Pb<sub>2</sub>TiO<sub>4</sub> (Pnma) by r2SCAN + spin-orbit coupling -> hole-band spin splitting 0.00 meV, valence-band spin-splitting constant 0.00 eV Å, spin splitting Δ<sub>CB</sub> 0.00 meV, conduction-band spin-splitting constant α 0.00 eV Å
Rb<sub>2</sub>PdSe<sub>2</sub> (Immm) by r2SCAN+rVV10 -> modulus of elasticity in shear 15.3 GPa, Young's modulus 39.8 GPa, Poisson's coefficient ν 0.30, ρ 5.02 g cm⁻³, inverse volume compressibility 31.9 GPa, universal anisotropy index A^U 2.4
MnNi<sub>2</sub>Cu (P4/mmm) by DFT-r2SCAN -> PDOS(E<sub>F</sub>) of manganese 3d orbitals per eV per atom of Mn 0.18, PDOS(E<sub>F</sub>) of nickel 3d orbitals per eV per atom of Ni 1.00, PDOS(E<sub>F</sub>) of copper 3d orbitals per eV per atom of Cu 0.31
UCu2Ca2S5 (C2/m, monoclinic) by DFT-r2SCAN -> electron effective mass m<sub>n</sub>* (density of states) 3.1 m_e, conduction-band effective DOS at 300 K 1.4e+20 cm⁻³, energy of the next same-spin conduction band above the lowest conduction band 0.03 eV, separation between the spin-up and spin-down conduction band minima 0.38 eV, effective hole mass 3.2 m_e, effective hole mass for density of states calculations 5.0 m_e
CrSn(SO<sub>4</sub>)<sub>2</sub> (C2/m) by r2SCAN+U shifted to the HSE06 gap -> n<sub>∞</sub> 1.77, electronic contribution to the dielectric constant 3.13, index of refraction n for 589 nm light 1.80, birefringence in the long-wavelength limit 0.049, birefringence (λ = 589 nm) 0.055, reciprocal dispersive power 34
RbAgScBr<sub>5</sub> (C2/c) by r2SCAN+rVV10 -> average Bader volume of Rb 28.9 Å³, average Bader volume of Ag 24.9 Å³, average Bader volume of Sc 10.4 Å³, average Bader volume of Br 38.1 Å³
Na2Tl3OsO6 (C2/m) by DFT-r2SCAN -> calculated band gap in the presence of spin-orbit coupling 0.00 eV
Lu<sub>2</sub>CoGa<sub>3</sub> (P-3m1) by DFT-r2SCAN -> bulk modulus K 96 GPa
LaYAgAu (Amm2) by DFT-r2SCAN -> calculated band gap E<sub>g</sub> 0.00 eV
Mn<sub>2</sub>HfTiO<sub>6</sub> (R3) by r2SCAN+U -> stiffness matrix element C<sub>11</sub> 321 GPa, stiffness matrix element C<sub>12</sub> 150 GPa, stiffness matrix element C<sub>13</sub> 124 GPa, stiffness matrix element C<sub>33</sub> 255 GPa, stiffness matrix element C<sub>44</sub> 80.6 GPa, stiffness matrix element C<sub>14</sub> 3.8 GPa
C<sub>11</sub>H<sub>14</sub>BrNO<sub>2</sub> (P-1) by r2SCAN+rVV10 -> energy separation between the two highest valence bands 0.00 eV
ScTi<sub>2</sub>TaC<sub>4</sub> (I4/mmm) by DFT-HSE06 -> calculated band gap in the presence of spin-orbit coupling 0.00 eV
Na<sub>3</sub>Al(HPO<sub>4</sub>)(PO<sub>4</sub>)(OH) (C2/m) by DFT-HSE06 -> calculated band gap E<sub>g</sub> 6.48 eV
AgZn<sub>4</sub>Ga (F-43m) by DFT-r2SCAN -> heat of formation 0.07 eV atom⁻¹
Ti8PdAg3 (P4/mmm) by DFT-r2SCAN -> R at λ = 450 nm 59 %, R at λ = 550 nm 61 %, R at λ = 633 nm 61 %, R at λ = 650 nm 61 %
hexagonal close-packed Pb by DFT-r2SCAN -> heat of formation 0.01 eV atom⁻¹